r²SCAN run on Mn at the Σ5 (310)[001] symmetric tilt grain boundary of Cu (fcc), solute concentration per unit boundary area: 1.24 nm⁻² (remark: this method missed its lab check) finished: lowest segregation energy E_seg,min with respect to the most stable solute site in bulk Cu (negative if bound) = -0.56 eV